According to PBEsol, a substitutional S impurity at the As site (S_As) in cubic GaAs (in the q = +1 charge state) has a S–Ga distance to the 4 nearest Ga neighbors of 2.49 Å and a S–Ga bond-stretching stiffness for each of the 4 Ga atoms closest to S of 2.3 eV/Å². At the PBEsol level, a substitutional S impurity at the N site (S_N) in wurtzite GaN (in the q = +1 charge state) shows a S–Ga distance to the 3 nearest Ga neighbors of 2.23 Å, a S–Ga bond-stretching stiffness for each of the 3 Ga atoms closest to S of 8.3 eV/Å², a 4th shortest S–Ga interatomic distance of 2.26 Å and a bond-stretching force constant k between S and its 4th closest Ga atom of 7.1 eV/Å².